DFT results

HfV$_3$S$_3$Se$_5$ [Pm] by r2SCAN => N(E) within ~0.4 eV of E$_F$ 0.450 states/eV per atom, spin polarization around the Fermi energy 75.31 %, largest atomic spin magnetic moment 1.396 μB
Cd$_4$SSe$_2$Te [R3m] by r2SCAN => computed bandgap energy 0.0 eV
KSrP [F$\bar{4}$3m] by vdW-DF2 (remark: without LO-TO splitting) => maximum zone-center phonon frequency (no LO-TO splitting) 184 cm-1
K2MoCl4Br2 [I4/mmm] by r2SCAN => net magnetization 0.2 Bohr magnetons per atom